Computed values

| compound | case | functional | remark | minimum bond distance r$_{min}$(Ir–Ir) [Å] | d$_{max}$(Ir–Ir) [Å] | Ir–Cl bond length to the adsorbate [Å] |
|---|---|---|---|---|---|---|
| clean Ir(111) surface | surface Ir atom (bonded to 9 Ir, and to Cl of the adsorbate; 0.1 Å above the adsorbate-free surface's top heavy atom; one of 2 alike) beside intact adsorbed GaCl3, coverage 0.98 per nm² | r2SCAN+rVV10 | at best metastable, as a reacted form is lower | 2.69 | 2.79 | 2.43 |